Calculations on tetragonal Mg3Ag7Ga2 in I4/mmm with r2SCAN yield a density of states within about 0.4 eV of the Fermi level of 0.254 states/eV per atom. Calculations on Sr4Bi2Sb in I-42d with PBEsol yield a density of states within about 0.4 eV of the Fermi level of 0.710 states/eV per atom. Calculations on germanium replacing palladium (Ge_Pd) in tetragonal TiPd2 in I4/mmm (1 out of 18) with optB88-vdW yield a density of states within about 0.4 eV of the Fermi level of 0.589 states/eV per atom. Calculations on a neutral O interstitial in Ni2B in Pnma (24-atom cell) with HSE06 yield a density of states within about 0.4 eV of the Fermi level of 0.277 states/eV per atom. With optPBE-vdW, we obtain for mercury replacing zinc (Hg_Zn) in tetragonal Sr5Mg4Zn in P4/mmm (1 out of 4) a density of states within about 0.4 eV of the Fermi level of 0.862 states/eV per atom. With PBEsol, we obtain for a neutral hafnium-on-indium antisite (Hf_In) in tetragonal HfNbIn in I4mm (27-atom supercell) a density of states within about 0.4 eV of the Fermi level of 0.984 states/eV per atom. Calculations on silicon replacing antimony (Si_Sb) (site 1 of 2) in tetragonal Pd12InSb3 in P4/mmm (1 out of 6) with LDA (VWN) yield a density of states within about 0.4 eV of the Fermi level of 0.417 states/eV per atom. With LDA, we obtain for a neutral vacant niobium site (Va_Nb) in hexagonal WNbS4 in P-6m2 (24-atom supercell) a density of states within about 0.4 eV of the Fermi level of 0.266 states/eV per atom. Calculations on hafnium replacing lanthanum (Hf_La) in tetragonal La2Cu3Ga4Al in P-4m2 (1 out of 8) with r²SCAN+SOC yield a density of states within about 0.4 eV of the Fermi level of 0.403 states/eV per atom. Calculations on monoclinic Pt2AlIn2 in Cm with mTASK yield a density of states within about 0.4 eV of the Fermi level of 0.185 states/eV per atom. With PBEsol, we obtain for Nb2Ni in P4/nmm a density of states within about 0.4 eV of the Fermi level of 0.900 states/eV per atom. With r²SCAN+rVV10, we obtain for tetragonal Pd6NiCu in P4/mmm a density of states within about 0.4 eV of the Fermi level of 1.092 states/eV per atom, a spin polarisation near the Fermi level of -37.12 % and a largest spin moment on one atom of 1.085 μB. With r2SCAN, we obtain for a neutral vacant iron site (Va_Fe) in orthorhombic RbFe2Te3 in Cmcm (24-atom supercell) a density of states within about 0.4 eV of the Fermi level of 0.318 states/eV per atom, a spin polarisation near the Fermi level of 13.00 %, a net spin moment of the cell of 4.007 μB and a largest spin moment on one atom of 3.067 μB. Calculations on orthorhombic Au5Sb3 in Pmm2 with r2SCAN (remark: doubtful) yield a density of states within about 0.4 eV of the Fermi level of 0.329 states/eV per atom. Calculations on Ti6Co5Ir in Immm with SOGGA yield a density of states within about 0.4 eV of the Fermi level of 1.065 states/eV per atom, a spin polarisation near the Fermi level of 16.48 % and a largest spin moment on one atom of 0.939 μB. Calculations on manganese replacing tantalum (Mn_Ta) (next to 8 Nb) in trigonal Ta4Nb5 in P-3m1 (1 out of 16) with PBEsol yield a density of states within about 0.4 eV of the Fermi level of 1.288 states/eV per atom. Calculations on monoclinic CoNiCu6Al4 in C2/m with EV93 yield a density of states within about 0.4 eV of the Fermi level of 0.536 states/eV per atom, a spin polarisation near the Fermi level of -35.60 % and a largest spin moment on one atom of 1.775 μB. Calculations on a neutral vanadium-on-germanium antisite in cubic VCrMnGe in F-43m (32-atom supercell) with r²SCAN+rVV10 (remark: doubtful) yield a density of states within about 0.4 eV of the Fermi level of 0.485 states/eV per atom, a spin polarisation near the Fermi level of -78.28 %, a net spin moment of the cell of 15 μB and a largest spin moment on one atom of 1.957 μB. With HSE06, we obtain for Pt6Cu5 in P1 a density of states within about 0.4 eV of the Fermi level of 0.454 states/eV per atom. Calculations on a neutral aluminum-on-silicon antisite (Al_Si) in tetragonal ScAl2Si in I-4m2 (36-atom supercell) with HSE06 yield a density of states within about 0.4 eV of the Fermi level of 0.310 states/eV per atom. With PBEsol, we obtain for orthorhombic NiSn2 in Pnma a density of states within about 0.4 eV of the Fermi level of 0.488 states/eV per atom, a shear modulus (Hill average) of 26.92 GPa, a Young's modulus (Hill average) of 72.44 GPa, a Poisson's ratio (Hill average) of 0.346, a longitudinal speed of sound in a polycrystal of 3.693 km/s and a transverse speed of sound in a polycrystal of 1.794 km/s. With MVS, we obtain for CeYAg4In2 in P4/mmm a density of states within about 0.4 eV of the Fermi level of 0.507 states/eV per atom, a spin polarisation near the Fermi level of 29.27 % and a largest spin moment on one atom of 1.037 μB. Calculations on a neutral vanadium-on-tantalum antisite (site 1 of 3) in tetragonal Ta3V4Sn in P4/mmm (32-atom supercell) with MS-B86bl yield a density of states within about 0.4 eV of the Fermi level of 1.148 states/eV per atom. Calculations on hexagonal Nb5MoC6 in P-62m with r2SCAN yield a density of states within about 0.4 eV of the Fermi level of 0.686 states/eV per atom, a shear modulus (Hill average) of 116.5 GPa, a Young's modulus (Hill average) of 308.3 GPa, an energy of mixing from MoC and NbC in the P-6m2 structure of 10.61 meV/atom, a Poisson's ratio (Hill average) of 0.323 and a longitudinal speed of sound in a polycrystal of 7.613 km/s. With vdW-DF2, we obtain for monoclinic Ni6Au2Sn7Pb5 in Pm a density of states within about 0.4 eV of the Fermi level of 0.443 states/eV per atom. With r²SCAN+rVV10, we obtain for cubic PdNi4S8 in F-43m a density of states within about 0.4 eV of the Fermi level of 0.426 states/eV per atom. Calculations on tetragonal Nb2MoGe2 in P4/mbm with AM05 yield a density of states within about 0.4 eV of the Fermi level of 0.653 states/eV per atom. With r2SCAN, we obtain for a neutral copper-on-ruthenium antisite (Cu_Ru) in rhombohedral Y2Ru3Cu in R-3m (24-atom supercell) a density of states within about 0.4 eV of the Fermi level of 0.842 states/eV per atom. With r²SCAN+SOC, we obtain for cubic Ra2CuPoO6 in Fm-3m a density of states within about 0.4 eV of the Fermi level of 0.290 states/eV per atom. With r2SCAN, we obtain for orthorhombic Al5AsTe2Se2 in Immm a density of states within about 0.4 eV of the Fermi level of 0.316 states/eV per atom and a highest zone-centre vibration of the computed cell of 271.7 cm⁻¹. With r2SCAN, we obtain for a neutral vacant ruthenium site (Va_Ru) (site 1 of 2) in monoclinic Ru2Pt5AgAl7 in Cm (45-atom supercell) a density of states within about 0.4 eV of the Fermi level of 0.521 states/eV per atom. With HSE06, we obtain for silicon replacing aluminum (Si_Al) in tetragonal TiNbMoAl in P4mm (1 out of 8) a density of states within about 0.4 eV of the Fermi level of 0.356 states/eV per atom.